DFT results

## Si in Fd-3m, Li_i at the 90° Shockley partial, Burgers vector 1/6⟨112⟩, line along ⟨110⟩, glide plane (111), core structure: glide set, with the double-period reconstruction, one defect per 15.4 Å of line
r2SCAN meta-GGA results
distance from Li to its nearest atom (at the core, charge +1): 2.62 Å
Löwdin charge of Li (at the core, charge +1): 0.75 e
distance of its best site from the core's centre (charge +1): 1.9 Å
excess Voronoi volume of its best site in the clean core (charge +1): 3.4 %